{"compound": "H-covered 4H-SiC(000-1) with bilayer steps, apart from the reacting sites", "system": "reaction Br* + H* → HBr(g) (recombinative desorption) at an atom of a step's edge and the lower terrace's nearest (Si-Br and C-H), periodic surface cell, 2.62 nm²", "method": "r2SCAN+rVV10", "zero-point correction to the activation barrier [eV]": -0.19}
{"compound": "otherwise Cl-covered Si(001)-2×1", "system": "reaction SiF4(g) → SiF3* + F* (dissociative adsorption) at the two atoms of one dimer (bare Si and bare Si), 2.36 nm² cell", "method": "r2SCAN+rVV10", "zero-point correction to the activation barrier (from the adsorbed state) [eV]": 0.00, "zero-point correction to the transition-state energy (relative to the separated reactants) [eV]": 0.01, "zero-point correction to the adsorption energy before reaction [eV]": 0.01, "zero-point correction to the reaction energy (from the separated reactants to the product) [eV]": 0.02}
{"compound": "hydrogen-covered germanium (110) surface", "system": "reaction GeH4(g) + H* → GeH3* + H2(g) (exchange with a surface group; the molecule's Ge atom gives one of its own H atoms to the leaving group, and takes the surface's) at a surface Ge atom, periodic surface cell, 1.36 nm²", "method": "r2SCAN+rVV10", "remark": "the saddle covers only part of the step", "zero-point correction to the activation barrier (from the adsorbed state) [eV]": -0.12, "zero-point correction to the transition-state energy (relative to the separated reactants) [eV]": -0.09}
{"compound": "bare monoclinic HfO2(001)", "system": "etch step *OH + *OH → *O + H2O(g) (H2O forming from OH and a neighbouring OH; once the site has reacted with 2 HBr), 1.06 nm² cell", "method": "r2SCAN+rVV10", "remark": "the initial surface may have a lower form; the surface is metastable, as it has a lower form", "zero-point correction to the activation barrier [eV]": -0.08, "zero-point correction to the reaction energy (to the separated products) [eV]": -0.10}